Simulation summary

α-Al2O3 in R-3c, Ce on Al's site, charge +1, no free-carrier scattering, 1e20 defects/cm³ | r²SCAN + T-matrix and Boltzmann transport (remark: this method missed its lab check on dopants that give free carriers; the defect's scattering is probably a little low) | average phonon-defect scattering rate at 2 THz due to force-constant changes only 0.81 ns⁻¹ | average phonon-defect scattering rate at 3 THz due to force-constant changes only 4.7 ns⁻¹ | average phonon-defect scattering rate at 4 THz due to force-constant changes only 20 ns⁻¹ | average phonon-defect scattering rate at 6 THz due to force-constant changes only 180 ns⁻¹ | average phonon-defect scattering rate at 8 THz due to force-constant changes only 170 ns⁻¹ | average phonon-defect scattering rate at 12 THz due to force-constant changes only 180 ns⁻¹
GaP, P-site F, charge +2, F relaxed off the site, no free-carrier scattering, 1e20 defects/cm³ | HSE06 (partly with r²SCAN force constants) + T-matrix and Boltzmann transport (remark: the same calculation in r2SCAN missed its lab check on dopants that give free carriers; the defect's scattering is probably a little low) | average phonon-defect scattering rate at 0.5 THz due to force-constant changes only 0.064 ns⁻¹ | average phonon-defect scattering rate at 1 THz due to force-constant changes only 1.3 ns⁻¹ | average phonon-defect scattering rate at 1.5 THz due to force-constant changes only 11 ns⁻¹ | average phonon-defect scattering rate at 2 THz due to force-constant changes only 66 ns⁻¹ | average phonon-defect scattering rate at 3 THz due to force-constant changes only 76 ns⁻¹
monoclinic Ga2O3, O-site N, threefold (two tetrahedral Ga neighbors) O site, neutral, 1 unpaired electron, 1e20 defects/cm³ | HSE06 (partly with r²SCAN force constants) + T-matrix and Boltzmann transport (remark: the same calculation in r2SCAN missed its lab check; leaves out scattering by the defect's spin or reorientation; the longest shear waves are probably too slow) | average phonon-defect scattering rate at 1 THz due to force-constant changes only 0.021 ns⁻¹
zinc-blende InP in F-43m, Sb on P's site, neutral, 1e20 defects/cm³ | HSE06 (partly with r²SCAN force constants) + T-matrix and Boltzmann transport (remark: the same calculation in r2SCAN missed its lab check) | average phonon-defect scattering rate at 0.5 THz due to force-constant changes only 0.0044 ns⁻¹ | average phonon-defect scattering rate at 1 THz due to force-constant changes only 0.13 ns⁻¹ | average phonon-defect scattering rate at 1.5 THz due to force-constant changes only 2.2 ns⁻¹ | average phonon-defect scattering rate at 2 THz due to force-constant changes only 24 ns⁻¹ | average phonon-defect scattering rate at 3 THz due to force-constant changes only 15 ns⁻¹
zinc-blende Ge0.5Si0.5, Ge-site Ga, ordered model, charge -1, no free-carrier scattering, 1e20 defects/cm³ | HSE06 (partly with r²SCAN force constants) + T-matrix and Boltzmann transport (remark: the same calculation in r2SCAN missed its lab check on dopants that give free carriers; the real, disordered material conducts heat much less well) | average phonon-defect scattering rate at 0.5 THz due to force-constant changes only 0.0011 ns⁻¹ | average phonon-defect scattering rate at 1 THz due to force-constant changes only 0.017 ns⁻¹ | average phonon-defect scattering rate at 1.5 THz due to force-constant changes only 0.089 ns⁻¹ | average phonon-defect scattering rate at 2 THz due to force-constant changes only 0.41 ns⁻¹ | average phonon-defect scattering rate at 3 THz due to force-constant changes only 13 ns⁻¹ | average phonon-defect scattering rate at 4 THz due to force-constant changes only 11 ns⁻¹
cubic In2O3, In-site Mg, C2-symmetric In site, charge -1, no free-carrier scattering, 1e20 defects/cm³ | HSE06 (partly with r²SCAN force constants) + T-matrix and Boltzmann transport (remark: the same calculation in r2SCAN missed its lab check on dopants that give free carriers; the defect's scattering is probably a little low) | average phonon-defect scattering rate at 0.5 THz due to force-constant changes only 0.0038 ns⁻¹ | average phonon-defect scattering rate at 1 THz due to force-constant changes only 0.063 ns⁻¹ | average phonon-defect scattering rate at 1.5 THz due to force-constant changes only 0.36 ns⁻¹ | average phonon-defect scattering rate at 2 THz due to force-constant changes only 1.4 ns⁻¹ | average phonon-defect scattering rate at 3 THz due to force-constant changes only 16 ns⁻¹ | average phonon-defect scattering rate at 4 THz due to force-constant changes only 44 ns⁻¹
3C-SiC in F-43m, Fe on Si's site, neutral, 1e20 defects/cm³ | PBEsol (partly with r²SCAN force constants) + T-matrix and Boltzmann transport (remark: the same calculation in r2SCAN missed its lab check; from a small supercell, whose images affect the defect strongly) | average phonon-defect scattering rate at 2 THz due to force-constant changes only 0.044 ns⁻¹ | average phonon-defect scattering rate at 3 THz due to force-constant changes only 0.25 ns⁻¹ | average phonon-defect scattering rate at 4 THz due to force-constant changes only 0.88 ns⁻¹ | average phonon-defect scattering rate at 6 THz due to force-constant changes only 4.9 ns⁻¹ | average phonon-defect scattering rate at 8 THz due to force-constant changes only 32 ns⁻¹ | average phonon-defect scattering rate at 12 THz due to force-constant changes only 39 ns⁻¹
c-BN, Ni interstitial defect, neutral, 1e20 defects/cm³ | r²SCAN + T-matrix and Boltzmann transport (remark: this method missed its lab check; rough, as a distortion around the defect is nearly unstable) | average phonon-defect scattering rate at 3 THz due to force-constant changes only 28 ns⁻¹ | average phonon-defect scattering rate at 4 THz due to force-constant changes only 400 ns⁻¹ | average phonon-defect scattering rate at 6 THz due to force-constant changes only 160 ns⁻¹ | average phonon-defect scattering rate at 8 THz due to force-constant changes only 260 ns⁻¹ | average phonon-defect scattering rate at 12 THz due to force-constant changes only 190 ns⁻¹ | average phonon-defect scattering rate at 16 THz due to force-constant changes only 160 ns⁻¹
zinc-blende BP, B-site Ti, charge +1, Ti relaxed off the site, no free-carrier scattering, 1e20 defects/cm³ | r²SCAN + T-matrix and Boltzmann transport (remark: this method missed its lab check on dopants that give free carriers) | average phonon-defect scattering rate at 1.5 THz due to force-constant changes only 0.13 ns⁻¹ | average phonon-defect scattering rate at 2 THz due to force-constant changes only 0.42 ns⁻¹ | average phonon-defect scattering rate at 3 THz due to force-constant changes only 2.3 ns⁻¹ | average phonon-defect scattering rate at 4 THz due to force-constant changes only 8.7 ns⁻¹ | average phonon-defect scattering rate at 6 THz due to force-constant changes only 110 ns⁻¹ | average phonon-defect scattering rate at 8 THz due to force-constant changes only 170 ns⁻¹
Si, substitutional Li impurity, charge -1, 2 unpaired electrons, no free-carrier scattering, 1e20 defects/cm³ | r²SCAN + T-matrix and Boltzmann transport (remark: this method missed its lab check on dopants that give free carriers; leaves out scattering by the defect's spin or reorientation; rough, as its electronic state depends on the k-points; rough, as an atom is too loosely held to be harmonic) | average phonon-defect scattering rate at 1 THz due to force-constant changes only 180 ns⁻¹ | average phonon-defect scattering rate at 1.5 THz due to force-constant changes only 11 ns⁻¹ | average phonon-defect scattering rate at 2 THz due to force-constant changes only 52 ns⁻¹ | average phonon-defect scattering rate at 3 THz due to force-constant changes only 270 ns⁻¹ | average phonon-defect scattering rate at 4 THz due to force-constant changes only 150 ns⁻¹ | average phonon-defect scattering rate at 6 THz due to force-constant changes only 170 ns⁻¹
ZnInGaO4 in R3m, Er on Zn's site, ordered model, charge +1, no free-carrier scattering, 1e20 defects/cm³ | r²SCAN + T-matrix and Boltzmann transport (remark: this method missed its lab check on dopants that give free carriers; the defect's scattering is probably a little low; the real, disordered material conducts heat much less well) | average phonon-defect scattering rate at 0.5 THz due to force-constant changes only 0.026 ns⁻¹ | average phonon-defect scattering rate at 1 THz due to force-constant changes only 0.34 ns⁻¹ | average phonon-defect scattering rate at 1.5 THz due to force-constant changes only 2.5 ns⁻¹ | average phonon-defect scattering rate at 2 THz due to force-constant changes only 6.2 ns⁻¹ | average phonon-defect scattering rate at 3 THz due to force-constant changes only 46 ns⁻¹ | average phonon-defect scattering rate at 4 THz due to force-constant changes only 15 ns⁻¹
zinc-blende AsB, Ta interstitial defect, charge +1, no free-carrier scattering, 1e20 defects/cm³ | HSE06 (partly with r²SCAN force constants) + T-matrix and Boltzmann transport (remark: the same calculation in r2SCAN missed its lab check on dopants that give free carriers; from a small supercell, whose images affect the defect strongly) | average phonon-defect scattering rate at 1.5 THz due to force-constant changes only 7.2 ns⁻¹ | average phonon-defect scattering rate at 2 THz due to force-constant changes only 39 ns⁻¹ | average phonon-defect scattering rate at 3 THz due to force-constant changes only 150 ns⁻¹ | average phonon-defect scattering rate at 4 THz due to force-constant changes only 180 ns⁻¹ | average phonon-defect scattering rate at 6 THz due to force-constant changes only 140 ns⁻¹ | average phonon-defect scattering rate at 8 THz due to force-constant changes only 120 ns⁻¹
AlAs, H interstitial defect, charge -1, no free-carrier scattering, 1e20 defects/cm³ | r²SCAN + T-matrix and Boltzmann transport (remark: this method missed its lab check on dopants that give free carriers; the defect's scattering is probably a little low) | average phonon-defect scattering rate at 0.5 THz due to force-constant changes only 0.013 ns⁻¹ | average phonon-defect scattering rate at 1 THz due to force-constant changes only 0.24 ns⁻¹ | average phonon-defect scattering rate at 1.5 THz due to force-constant changes only 1.7 ns⁻¹ | average phonon-defect scattering rate at 2 THz due to force-constant changes only 15 ns⁻¹ | average phonon-defect scattering rate at 3 THz due to force-constant changes only 71 ns⁻¹ | average phonon-defect scattering rate at 4 THz due to force-constant changes only 46 ns⁻¹
wurtzite ZnO in P63mc, P on Zn's site, charge +3, no free-carrier scattering, 1e20 defects/cm³ | HSE06 (partly with r²SCAN force constants) + T-matrix and Boltzmann transport (remark: the same calculation in r2SCAN missed its lab check on dopants that give free carriers; the defect's scattering is probably a little low; the longest shear waves are probably too slow) | average phonon-defect scattering rate at 0.5 THz due to force-constant changes only 0.095 ns⁻¹ | average phonon-defect scattering rate at 1 THz due to force-constant changes only 1.5 ns⁻¹
GaSb, Ga-site Sn, charge +1, no free-carrier scattering, 1e20 defects/cm³ | HSE06 (partly with r²SCAN force constants) + T-matrix and Boltzmann transport (remark: the same calculation in r2SCAN missed its lab check on dopants that give free carriers; the defect's scattering is probably a little low) | average phonon-defect scattering rate at 0.5 THz due to force-constant changes only 0.0040 ns⁻¹ | average phonon-defect scattering rate at 1 THz due to force-constant changes only 0.092 ns⁻¹ | average phonon-defect scattering rate at 1.5 THz due to force-constant changes only 2.1 ns⁻¹ | average phonon-defect scattering rate at 2 THz due to force-constant changes only 12 ns⁻¹ | average phonon-defect scattering rate at 3 THz due to force-constant changes only 0.62 ns⁻¹
wurtzite GaN in P63mc, Hf on Ga's site, charge +1, no free-carrier scattering, 1e20 defects/cm³ | r²SCAN + T-matrix and Boltzmann transport (remark: this method missed its lab check on dopants that give free carriers; the defect's scattering is probably a little low) | average phonon-defect scattering rate at 1 THz due to force-constant changes only 0.066 ns⁻¹ | average phonon-defect scattering rate at 1.5 THz due to force-constant changes only 0.34 ns⁻¹ | average phonon-defect scattering rate at 2 THz due to force-constant changes only 1.1 ns⁻¹ | average phonon-defect scattering rate at 3 THz due to force-constant changes only 6.4 ns⁻¹ | average phonon-defect scattering rate at 4 THz due to force-constant changes only 27 ns⁻¹ | average phonon-defect scattering rate at 6 THz due to force-constant changes only 12 ns⁻¹
AsGa, Ga-site Sb, charge +1, 1 unpaired electron, no free-carrier scattering, 1e20 defects/cm³ | HSE06 (partly with r²SCAN force constants) + T-matrix and Boltzmann transport (remark: the same calculation in r2SCAN missed its lab check on dopants that give free carriers; the defect's scattering is probably a little low; leaves out scattering by the defect's spin or reorientation; from a small supercell, whose images affect the defect strongly) | average phonon-defect scattering rate at 0.5 THz due to force-constant changes only 0.25 ns⁻¹ | average phonon-defect scattering rate at 1 THz due to force-constant changes only 8.0 ns⁻¹ | average phonon-defect scattering rate at 1.5 THz due to force-constant changes only 200 ns⁻¹ | average phonon-defect scattering rate at 2 THz due to force-constant changes only 84 ns⁻¹ | average phonon-defect scattering rate at 3 THz due to force-constant changes only 38 ns⁻¹ | average phonon-defect scattering rate at 4 THz due to force-constant changes only 5.1 ns⁻¹
AlN, Al-site Mn, charge +2, 2 unpaired electrons, no free-carrier scattering, 1e20 defects/cm³ | PBEsol (partly with r²SCAN force constants) + T-matrix and Boltzmann transport (remark: the same calculation in r2SCAN missed its lab check on dopants that give free carriers; the defect's scattering is probably a little low; leaves out scattering by the defect's spin or reorientation) | average phonon-defect scattering rate at 2 THz due to force-constant changes only 0.18 ns⁻¹ | average phonon-defect scattering rate at 3 THz due to force-constant changes only 0.91 ns⁻¹ | average phonon-defect scattering rate at 4 THz due to force-constant changes only 2.9 ns⁻¹ | average phonon-defect scattering rate at 6 THz due to force-constant changes only 19 ns⁻¹ | average phonon-defect scattering rate at 8 THz due to force-constant changes only 59 ns⁻¹ | average phonon-defect scattering rate at 12 THz due to force-constant changes only 100 ns⁻¹
diamond (C), substitutional Au impurity, charge -1, 2 unpaired electrons, no free-carrier scattering, 1e20 defects/cm³ | r²SCAN + T-matrix and Boltzmann transport (remark: this method missed its lab check on dopants that give free carriers; leaves out scattering by the defect's spin or reorientation; rough, as its spin state depends on the k-points) | average phonon-defect scattering rate at 4 THz due to force-constant changes only 11 ns⁻¹ | average phonon-defect scattering rate at 6 THz due to force-constant changes only 170 ns⁻¹ | average phonon-defect scattering rate at 8 THz due to force-constant changes only 670 ns⁻¹ | average phonon-defect scattering rate at 12 THz due to force-constant changes only 130 ns⁻¹ | average phonon-defect scattering rate at 16 THz due to force-constant changes only 180 ns⁻¹ | average phonon-defect scattering rate at 24 THz due to force-constant changes only 120 ns⁻¹